Compound	Space group	Case	Method	Remark	On-site force constant of Rh (softest direction) [eV/Å²]	On-site force constant of Rh (intermediate direction) [eV/Å²]	On-site force constant of Rh (stiffest direction) [eV/Å²]
β-Si3N4	P63/m	Rh on Si's site, charge +1	GGA-PBEsol	its small supercell probably lowers the symmetry	17.6	31.4	42.6